DFT results

| crystal | symmetry | functional | result |
|---|---|---|---|
| FeHP2O7 | P21/c | r2SCAN+U | hole mass (along c) 3.0 m_e; hole mass (along b) 5.2 m_e |
| monoclinic Y$_5$Se$_6$ | C2/m | r2SCAN+rVV10 | daylight through a 10 nm film 89 %; width of hyperbolic range 0.00 eV; mean interband ε2 from 800 to 2500 nm 7.7 |